DFT results

When tetragonal Cu₂As in P4/nmm is calculated with GGA-PBEsol (remark: not checked against measurements), the spin-summed Fermi surface area is 30.3 Å⁻², the average Fermi velocity is 8.41 ×10⁵ m/s and the density of states at the Fermi level is 0.323 states/(eV atom).
We ran HSE on tetragonal Sc₂RuIn in P4/mmm (remark: not checked against measurements) and found that its spin-summed Fermi surface area is 15.8 Å⁻², its average Fermi velocity is 8.23 ×10⁵ m/s and its density of states at the Fermi level is 0.242 states/(eV atom).
When L12 Zr₃Al is calculated with GGA-PBEsol (remark: not checked against measurements), the spin-summed Fermi surface area is 21.3 Å⁻², the average Fermi velocity is 4.27 ×10⁵ m/s and the density of states at the Fermi level is 0.655 states/(eV atom).
When tetragonal NbIr in P4/mmm is calculated with r²SCAN (remark: not checked against measurements; the lattice has imaginary phonons at 295 K in one or more functionals), the spin-summed Fermi surface area is 51.9 Å⁻², the average Fermi velocity is 7.51 ×10⁵ m/s and the density of states at the Fermi level is 0.751 states/(eV atom).